Task: estimate the PET-OMat-S (machine-learned potential) result for Fe4Co3Ni9 (space group P-4m2).
Answer: formation energy -0.07 eV/atom

Task: estimate the OFR2 result for orthorhombic MgTiAu4 (space group Cmmm, orthorhombic) (remark: doubtful: it includes the strain energy of another functional's geometry).
Answer: formation energy -0.50 eV/atom

Q: What does rev-vdW-DF2 give for Nb4WC2N3 (space group P3m1) (remark: doubtful: it includes the strain energy of another functional's geometry)?
A: The formation energy is -0.76 eV/atom.

Task: estimate the PBEsol result for monoclinic Ir4Al2InSn3 (space group Pm, monoclinic).
Answer: formation energy -0.38 eV/atom

Q: What does PBEsol give for monoclinic Zr2NiSi2 (space group C2/m, monoclinic)?
A: The formation energy is -1.01 eV/atom.

Task: estimate the r²SCAN+SOC result for tetragonal ordered In0.6Ga0.4Sb (space group I-4m2, tetragonal) (remark: doubtful: it includes the strain energy of another functional's geometry).
Answer: formation energy -0.22 eV/atom

Task: estimate the HSE06 result for hexagonal Nb4GaC3 (space group P63/mmc, hexagonal).
Answer: formation energy -0.73 eV/atom

Task: estimate the r²SCAN+D3(BJ) result for a sheet of InGaSe3 (space group Cmc21) (1 layer).
Answer: formation energy -0.65 eV/atom

Task: estimate the MACE-MPA-0 (machine-learned potential) result for orthorhombic Co2Pt7 (space group Fmmm, orthorhombic).
Answer: formation energy -0.07 eV/atom

Q: What does PET-OMat-S (machine-learned potential) give for cubic LaCu4In (space group F-43m, cubic)?
A: The formation energy is -0.22 eV/atom.

Task: estimate the HSE06 result for monoclinic LaMoO4 (space group C2/c, monoclinic) (remark: doubtful: it includes the strain energy of another functional's geometry).
Answer: formation energy -2.71 eV/atom

Task: estimate the r²SCAN-L result for orthorhombic MgZn3Se2S2 (space group Cmm2, orthorhombic).
Answer: formation energy -1.01 eV/atom

Q: What does vdW-DF3-opt2 give for cubic BaPdGa (space group P213, cubic) (remark: doubtful: it includes the strain energy of another functional's geometry)?
A: The formation energy is -0.67 eV/atom.

Task: estimate the MACE-MPA-0 (machine-learned potential) result for rhombohedral La6NbO12 (space group R-3, rhombohedral).
Answer: formation energy -3.44 eV/atom

Task: estimate the WC result for monoclinic BaPtAuBiSb (space group P21/m, monoclinic) (remark: doubtful: it includes the strain energy of another functional's geometry).
Answer: formation energy -0.67 eV/atom

Q: What does LDA give for tetragonal BaPdGeSi2 (space group I4mm, tetragonal) (remark: doubtful: it includes the strain energy of another functional's geometry)?
A: The formation energy is -0.61 eV/atom.